We ran PET-MAD-S 1.6 (machine-learned potential) on HfTaVC2 in C2, #5 and found that its highest phonon frequency at q = 0 for the cell used in the calculation is 787.0 1/cm and its HfV2C2–HfTa2C2 mixing energy (Immm endmembers as reference) is 32.69 meV per atom.
When InGa2AlP4 in I-4, #82 is calculated with DFT-r2SCAN, the highest phonon frequency at q = 0 for the cell used in the calculation is 423.0 1/cm and the In3AlP4–Ga3AlP4 mixing energy (I-42m endmembers as reference) is 9.749 meV per atom.
When AgAuSnO2 in C2/c is calculated with DFT-r2SCAN, the highest phonon frequency at q = 0 for the cell used in the calculation is 560.2 1/cm.
We ran PET-OMat-S (machine-learned potential) on CrPd4Au in Pmmm, #47 and found that its highest phonon frequency at q = 0 for the cell used in the calculation is 207.5 1/cm.
When Mg2CdS3 in Cc, #9 is calculated with CHGNet 0.3.0 (machine-learned potential), the highest phonon frequency at q = 0 for the cell used in the calculation is 255.7 1/cm and the CdS–MgS mixing energy (F-43m endmembers as reference) is 6.992 meV per atom.
We ran PET-OMAD-S (machine-learned potential) on MgHf2 in C2/m, #12 and found that its highest phonon frequency at q = 0 for the cell used in the calculation is 222.1 1/cm.
We ran HSE06+D3 on Hf2S4Br3Cl in P1 and found that its highest phonon frequency at q = 0 for the cell used in the calculation is 572.7 1/cm and its HfS2Br2–HfS2Cl2 mixing energy (P-1 endmembers as reference) is 2.209 meV per atom.
We ran DFT-PBEsol on Bi3SbSi2O10 in P1, #1 and found that its highest phonon frequency at q = 0 for the cell used in the calculation is 1014 1/cm.
When Ba2Ag2PAs in Amm2 is calculated with DFT-PBEsol, the highest phonon frequency at q = 0 for the cell used in the calculation is 254.8 1/cm.
We ran DFT (LDA) on PbCdSn2Te2Se2 in Pmmm, #47 and found that its highest phonon frequency at q = 0 for the cell used in the calculation is 139.1 1/cm.
When CuAgHgGeS4 in I-4, #82 is calculated with DFT-r2SCAN, the highest phonon frequency at q = 0 for the cell used in the calculation is 365.6 1/cm and the Cu2HgGeS4–Ag2HgGeS4 mixing energy (I-42m endmembers as reference) is 0.641 meV per atom.
We ran DFT-r2SCAN on BaSr2S3 in P-3m1, #164 and found that its highest phonon frequency at q = 0 for the cell used in the calculation is 258.9 1/cm.
When CuAu2SbSe4 in I-4, #82 is calculated with PET-OMat-S (machine-learned potential), the highest phonon frequency at q = 0 for the cell used in the calculation is 180.7 1/cm.
We ran DFT-r2SCAN on Mg3Hf2TiIr3Al3 in Imm2 and found that its highest phonon frequency at q = 0 for the cell used in the calculation is 389.9 1/cm and its MgTiIrAl–MgHfIrAl mixing energy (F-43m endmembers as reference) is 1.195 meV per atom.
When Sn4AsIBr4 in Cm, #8 is calculated with DFT-HSE06, the highest phonon frequency at q = 0 for the cell used in the calculation is 165.2 1/cm and the Sn4AsI5–Sn4AsBr5 mixing energy (C2/m endmembers as reference) is 1.078 meV per atom.
When Rb5NaS2Te in P4/mmm, #123 is calculated with DFT-HSE06, the highest phonon frequency at q = 0 for the cell used in the calculation is 322.8 1/cm.
We ran MACE-MPA-0 (machine-learned potential) on zinc diarsenide (ZnAs2) in P-3m1, #164 and found that its highest phonon frequency at q = 0 for the cell used in the calculation is 147.9 1/cm.
We ran MACE-MPA-0 (machine-learned potential) on LaInGaAl2 in Cmcm and found that its highest phonon frequency at q = 0 for the cell used in the calculation is 311.4 1/cm and its LaGa2Al2–LaIn2Al2 mixing energy (I4/mmm endmembers as reference) is -3.263 meV per atom.
When FrRb2I3 in P-3m1, #164 is calculated with DFT-r2SCAN, the highest phonon frequency at q = 0 for the cell used in the calculation is 88.02 1/cm.
We ran DFT-r2SCAN on TlIn2H3F6 in C2/m, #12 and found that its highest phonon frequency at q = 0 for the cell used in the calculation is 1231 1/cm.
When VCoSi in F-43m, #216 is calculated with DFT-PBEsol, the highest phonon frequency at q = 0 for the cell used in the calculation is 414.0 1/cm.
We ran DFT-HSE06 on MgCdSn2P4 in I-4 and found that its highest phonon frequency at q = 0 for the cell used in the calculation is 364.5 1/cm and its CdSnP2–MgSnP2 mixing energy (I-42d endmembers as reference) is -0.856 meV per atom.
We ran DFT-r2SCAN on plumbous fluoride (PbF2) in Fm-3m, #225 and found that its highest phonon frequency at q = 0 for the cell used in the calculation is 330.7 1/cm.
We ran DFT-r2SCAN on RbCsMgBrCl3 in I4mm, #107 and found that its highest phonon frequency at q = 0 for the cell used in the calculation is 250.8 1/cm and its RbCsMgCl4–RbCsMgBr4 mixing energy (I4mm endmembers as reference) is -9.991 meV per atom.
When In5Ga3Sb8 in I-4m2, #119 is calculated with DFT-r2SCAN, the highest phonon frequency at q = 0 for the cell used in the calculation is 199.0 1/cm and the InSb–GaSb mixing energy (F-43m endmembers as reference) is 18.28 meV per atom.
When ScBi2SbS6 in P1, #1 is calculated with DFT-PBEsol, the highest phonon frequency at q = 0 for the cell used in the calculation is 330.7 1/cm and the ScBi3S6–ScSb3S6 mixing energy (R-3 endmembers as reference) is 2.134 meV per atom.
We ran DFT-HSE06 on LaLuTa2O8 in C2, #5 and found that its highest phonon frequency at q = 0 for the cell used in the calculation is 825.2 1/cm and its LuTaO4–LaTaO4 mixing energy (C2/c endmembers as reference) is 20.87 meV per atom.
We ran MACE-MPA-0+D3(BJ) (machine-learned potential) on Al8C2S7O in Cm, #8 and found that its highest phonon frequency at q = 0 for the cell used in the calculation is 725.9 1/cm.
When BaSrLa2F10 in C2, #5 is calculated with SevenNet-l3i5 (machine-learned potential), the highest phonon frequency at q = 0 for the cell used in the calculation is 405.7 1/cm.
When BaSr3Mg2As4 in Cm, #8 is calculated with DFT-r2SCAN, the highest phonon frequency at q = 0 for the cell used in the calculation is 275.0 1/cm.
We ran DFT-r2SCAN on BeCdSe2 in Pmn21 and found that its highest phonon frequency at q = 0 for the cell used in the calculation is 512.1 1/cm.
We ran DFT-PBEsol on ZnCd3Se4 in P-43m and found that its highest phonon frequency at q = 0 for the cell used in the calculation is 197.7 1/cm and its ZnSe–CdSe mixing energy (F-43m endmembers as reference) is 8.044 meV per atom.